Computed values

[r²SCAN+rVV10] SrBi2Te4 (space group R-3m): formation energy per atom = -0.73 eV/atom
[r2SCAN] VNi₈ (space group I4/mmm): formation energy per atom = -0.09 eV/atom
[r2SCAN] Sc₃GeC (space group Pm3̄m): formation energy per atom = -0.85 eV/atom
[r2SCAN] SrAuSn₃ (space group I4mm): formation energy per atom = -0.44 eV/atom
[r2SCAN] Sc5Co2Ir (space group I4/mcm): formation energy per atom = -0.43 eV/atom
[r²SCAN+U] Ag₂NiGeO₄ (space group P2/m): formation energy per atom = -1.17 eV/atom
[r2SCAN] rocksalt InP (space group Fm3̄m): formation energy per atom = -0.10 eV/atom [measured: InP (F-43m): formation enthalpy = -88.7 kJ/mol (298 K)]
[PBEsol] ScO (space group Pmmn): formation energy per atom = -2.98 eV/atom
[r2SCAN] TmRu2Ge2 (space group I4/mmm): formation energy per atom = -0.69 eV/atom
[r2SCAN] La₃Si₄ (space group Immm): formation energy per atom = -0.78 eV/atom
[r2SCAN] Li₂Ni₂H₅ (space group P4/mmm): formation energy per atom = -0.28 eV/atom
[r2SCAN] Ti₃GaO (space group Pm3̄m): formation energy per atom = -1.33 eV/atom
[r2SCAN] TaRhSn (space group F-43m): formation energy per atom = -0.52 eV/atom
[r2SCAN] ScNbNi₆ (space group P6₃/mmc): formation energy per atom = -0.37 eV/atom
[HSE06] CsLuCdTe₃ (space group Cmcm): formation energy per atom = -1.23 eV/atom
[r²SCAN+rVV10] Ca₂CdP₂ (space group Cmc2₁): formation energy per atom = -1.09 eV/atom